Computed values

Au3 V1 (Pm$\bar{3}$m), tetrahedral spin order by DFT-LDA => net spin moment 0.0 μB/atom
F6 In1 Ti1 (R$\bar{3}$m) by GGA-PBEsol (remark: doubtful) => net spin moment 0.1 μB/atom
Ge1 Ir2 Mn1 (Fm$\bar{3}$m), in the ZnIr$_2$Ge lattice by TM => net spin moment 1.2 μB/atom
L21 Co$_2$MnGa, -0.8% axial strain in the [110] direction by GGA-PBEsol => net spin moment 1.0 μB/atom [experiment: unstrained Co2MnGa (cubic Heusler, Fm-3m): saturation moment per atom 1.01 μB]